First-principles data

Compound & Symmetry & System & Theory & Result & measured \\
\hline
SnAl2GeP4 & Fmm2 & - & r2SCAN & mean density of states in a window of roughly ±0.4 eV centred on E$_{F}$ 0.163 states/eV per atom & - \\
Ni$_{2}$In & Pnma & uniaxially strained by +1.5% along [001] & PBEsol & mean density of states in a window of roughly ±0.4 eV centred on E$_{F}$ 0.784 states/eV per atom; total energy per atom referenced to zero strain 1.391 meV/atom; uniaxial stress (tension positive) 2.215 GPa & - \\
CoPt$_{3}$ & C2/m & collinear uudd ordering & SOGGA11 & mean density of states in a window of roughly ±0.4 eV centred on E$_{F}$ 1.547 states/eV per atom; highest spin magnetic moment among all atomic sites 1.809 μB; total energy relative to the calculation initialised with parallel magnetic moments 188.1 meV per Co atom & CoPt3 (Cu3Au type, Pm-3m): ordered moment 1.64 μB (for Co, atomically ordered) \\
Co & P4$_{1}$32 & -4.5% (110) biaxial strain, out-of-plane dimension fixed & PBEsol & mean density of states in a window of roughly ±0.4 eV centred on E$_{F}$ 1.037 states/eV per atom; spin polarisation near the Fermi level -46.61 %; highest spin magnetic moment among all atomic sites 1.657 μB; mean in-plane stress (negative in compression) -32.15 GPa & unstrained Co (P63/mmc): ordered moment 1.72 μB (for Co, 0 K, neutron diffraction) \\